Computed values

monoclinic hafnia in P21/c, monoclinic, lanthanum–lutetium complex (La_Hf–Lu_Hf), charge -1, spin 1/2, about C1 symmetry, nucleus: O with 3 Hf at 2.13 to 2.21 Å and 1 La at 2.43 Å, 4.45 Å from the atom with the most spin by DD-PBE0 on HSE06 geometries (remark: this charge is never the stable one) => isotropic hyperfine interaction with the oxygen-17 nucleus -3.19 MHz, ¹⁷O dipolar hyperfine coupling T (A∥ = a_iso + 2T) -2.11 MHz, ¹⁷O C_Q 0.95 MHz, net unpaired spin inside the atomic Voronoi polyhedron 0.011 electrons